We ran r²SCAN + SOC on tetragonal InPt₂Ti₂Sb (#122) (remark: The undoped crystal's own electrons and holes change the coefficient by 10 μV/K or more up to 10¹⁸ per cm³ at 600 K and up to 10¹⁹ at 900 K, and the second set's often at heavier doping and lower temperature too. Those values hang on the gap, and on giving electrons and holes the same relaxation time) and found that its undoped Seebeck coefficient at 600 K in the density-of-states scattering model is 49 μV K⁻¹ and its undoped Seebeck coefficient at 900 K in the density-of-states scattering model is 145 μV K⁻¹. When tetragonal HgCuAgGeSe₄ (#82) is calculated with r²SCAN + SOC (remark: The undoped crystal's own electrons and holes change the coefficient by 10 μV/K or more up to 10¹⁹ per cm³ at 300 K, up to 10²⁰ at 600 K and up to 10²⁰ at 900 K, and the second set's often at heavier doping and lower temperature too. Those values, of which some even have their sign reversed, hang on the gap, and on giving electrons and holes the same relaxation time. r2SCAN can close a real gap), the undoped Seebeck coefficient at 300 K in the density-of-states scattering model is -70 μV K⁻¹, the undoped Seebeck coefficient at 600 K in the density-of-states scattering model is -50 μV K⁻¹ and the undoped Seebeck coefficient at 900 K in the density-of-states scattering model is -36 μV K⁻¹. We ran HSE06 + SOC on orthorhombic ZnHgSe₂ (#31) and found that its undoped Seebeck coefficient at 600 K in the density-of-states scattering model is -680 μV K⁻¹ and its undoped Seebeck coefficient at 900 K in the density-of-states scattering model is -452 μV K⁻¹. We ran HSE06 + SOC on Ge-III and found that its undoped Seebeck coefficient at 600 K in the density-of-states scattering model is -740 μV K⁻¹ and its undoped Seebeck coefficient at 900 K in the density-of-states scattering model is -487 μV K⁻¹.